First-principles data

[DFT (PBEsol)] ordered Ge1.5Si1.5N4 in Pm, monoclinic, -0.75% [100] uniaxial strain: CBM effective mass = 0.36 m_e